DFT (PBE) gives B1 sodium iodide a me* of 0.27 mₑ.

PBE+D3(BJ) predicts that AlB5N6 (R32) has a me* of 1.02 mₑ.

DFT (PBE) gives olivine lithium manganese phosphate (+1.2% biaxial strain in the (001) plane) (remark: doubtful) a me* of 2.69 mₑ.

PBEsol+D3 gives K2Mg2SbBi (P4mm) a me* of 0.10 mₑ.